formula	space group	system	theory	remark	result	measured
monoclinic CaCd$_4$Se$_6$Sr	No. 5	-	GGA-PBEsol	-	ΔH$_f$ -1.0 eV per atom	-
tetragonal LaP$_2$Sc	No. 123	-	PET-MAD-S 1.6 (machine-learned potential)	-	polycrystalline shear modulus in the Voigt-Reuss-Hill approximation 51.90 GPa; Young's modulus (Voigt–Reuss–Hill average) 127.0 GPa; elastic constant C$_{11}$ 138.8 GPa; elastic constant C$_{12}$ 65.95 GPa; elastic constant C$_{13}$ 23.46 GPa; elastic constant C$_{33}$ 184.5 GPa	-
trigonal Al$_2$InP$_3$	No. 156	-0.5% biaxial strain in the (0001) plane	GFN1-xTB (tight binding)	-	average volume per atom 23 Å³/atom	-
tetragonal F$_4$Fr$_2$H$_2$KSb	No. 139	-	r2SCAN+D4	-	lowest zone-center optical phonon frequency (negative if imaginary) -144.2 1/cm; direction-averaged optical dielectric constant 3.085; orientationally averaged refractive index in the long-wavelength limit 1.756; Δn (n$_e$ − n$_o$) 0.254	-
monoclinic AlInN$_4$Sc$_2$	No. 6	+1% biaxial strain in the (010) plane	evGW@r2SCAN	-	theoretical smallest valence-to-conduction band gap at the same k-point 3.237 eV	-
hexagonal Ge$_2$Re$_3$Sn	No. 191	on the lattice of Mn3SnGe2	HSE	-	density of states within about 0.2 eV of the Fermi energy 0.495 states/eV per atom	-
rhombohedral Al$_2$Ga$_4$InP$_7$	No. 160	-	r²SCAN	-	effective mass of electrons 0.36 m_0	-
Ta2NbGa2	P4/mbm	-	GGA-PBEsol	-	average volume per atom 16 Å³/atom	-
orthorhombic PdTiZn$_2$	No. 44	-	GGA-PBEsol	-	density of states within about 0.4 eV of the Fermi energy 0.482 states/eV per atom	-
Ca2Pd2Sn	Immm	-	r2SCAN+D3(BJ)-ATM	-	ΔH$_f$ -0.8 eV per atom	-
trigonal S$_5$TeZr$_3$	No. 156	at 1.5 GPa	r2SCAN+D3(BJ)	-	ΔV/V$_0$ -4.115 %	-
tetragonal GaSr$_5$	No. 123	on the lattice of Ca5Ga	r²SCAN	doubtful	e-ph resistivity at 300 K (I ∥ ab) 84.74 μΩ-cm; e-ph resistivity at 300 K (I ∥ c) 293.3 μΩ-cm; e-ph coupling constant 0.518; electron mean free path at 300 K 3.709 nm	-
trigonal IrNaS$_2$	No. 164	-	GAM	-	elastic constant C$_{13}$ 31.73 GPa; elastic constant C$_{33}$ 91.42 GPa; elastic constant C$_{44}$ 22.91 GPa; Poisson's ratio ν$_H$ in the Hill approximation 0.266; aggregate compressional wave velocity V$_P$ 4.354 km s⁻¹; speed of sound (shear waves, polycrystal) 2.459 km s⁻¹	-
monoclinic MgO$_4$Os	No. 13	-	optB86b-vdW	-	density of states within about 0.4 eV of the Fermi energy 0.574 states/eV per atom	-
Mg3Y2Lu	P4/mmm	-	HSE	-	density of states within about 0.2 eV of the Fermi energy 0.874 states/eV per atom; polycrystalline shear modulus in the Voigt-Reuss-Hill approximation 28.25 GPa; Young's modulus (Voigt–Reuss–Hill average) 70.02 GPa; elastic constant C$_{11}$ 61.28 GPa; elastic constant C$_{12}$ 36.04 GPa; elastic constant C$_{13}$ 36.55 GPa	-
TiTaW2	Pmmm	-	r²SCAN	-	cell parameter a 3.184 Å; lattice parameter b 4.504 Å; unit cell dimension c 4.572 Å; crystal density 15.11 g/cc; average nearest-neighbor distance ⟨d$_{NN}$⟩ 2.758 Å	-
trigonal Mg$_5$Te$_6$Zn	No. 162	-	HSE	-	average volume per atom 26 Å³/atom	-
tetragonal Ge$_2$HfO$_8$Ti	No. 82	at 2 GPa	HSE06+BSE	-	binding energy E$_b$ of the lowest-energy direct exciton 0.629 eV; lowest dipole-allowed exciton energy 3.737 eV; 589 nm refractive index with excitonic contributions included 2.312	-
tetragonal Ag$_2$LiPdZr$_8$	No. 139	-	r2SCAN+D3(BJ)-ATM	-	density of states within about 0.4 eV of the Fermi energy 0.668 states/eV per atom	-
monoclinic Al$_3$BiO$_6$Sb$_2$	No. 12	-	HSE	-	average volume per atom 13 Å³/atom	-
tetragonal IrMoZn	No. 99	-	DFT-LDA	-	ΔH$_f$ -0.2 eV per atom	-
hexagonal MgPd$_2$Zr	No. 194	-	GGA-PBEsol	-	elastic constant C$_{33}$ 224.6 GPa; elastic constant C$_{44}$ 34.05 GPa; Poisson's ratio ν$_H$ in the Hill approximation 0.356; aggregate compressional wave velocity V$_P$ 4.913 km s⁻¹; speed of sound (shear waves, polycrystal) 2.323 km s⁻¹; Debye temperature Θ$_D$ from the average sound velocity 299.6 K	-
Sc2MoAl3	R-3m	-	DFT-LDA	-	ΔH$_f$ -0.5 eV per atom	-
rock-salt barium monotelluride	-	-	GGA-PBEsol	-	cell parameter a 6.949 Å; crystal density 5.244 g/cc; average nearest-neighbor distance ⟨d$_{NN}$⟩ 3.474 Å; d$_{min}$(Ba–first shell) 3.474 Å; first-shell Ba bond distance (max.) 3.474 Å	a = 7 Å (cF8), density 5.13 g/cm³ (298 K)
Ru2Pt3	R-3m	+2.4% biaxial strain in the (0001) plane	GGA-PBEsol	without LO-TO splitting	maximum zone-center phonon frequency (no LO-TO splitting) 262 1/cm	-
Fe3Co4Ge	P4/mmm	at 8 GPa	r2SCAN+rVV10	-	density of states within about 0.2 eV of the Fermi energy 0.310 states/eV per atom; spin polarisation near the Fermi level -3.32 %; largest on-site spin moment 3.118 μ_B	-
BaHfSiO5	C2/c	-	GGA-PBEsol	-	effective mass of electrons 0.74 m_0	-
monoclinic K$_3$La$_3$S$_3$Se$_2$Te	No. 8	-	MACE-MPA-0 (machine-learned potential)	-	ΔH$_f$ -1.8 eV per atom	-
orthorhombic Al$_2$NP	No. 26	-	r²SCAN	-	ΔH$_f$ -1.0 eV per atom	-
rhombohedral AsGeLi	No. 160	-	PET-OMat-S (machine-learned potential)	-	highest phonon frequency at q = 0 for the cell used in the calculation 266.5 1/cm	-
Ba2PdCu	R3m	-	TPSS	doubtful	average Fermi velocity 3.218 10⁵ m/s	-
tetragonal BaLi$_2$O$_4$Sn	No. 121	-	HSE	-	crystal density 4.952 g/cc; average nearest-neighbor distance ⟨d$_{NN}$⟩ 2.076 Å; cell parameter a 5.527 Å; unit cell dimension c 7.329 Å; ⟨d⟩ from the Sn site to its 4 NNs 1.960 Å	-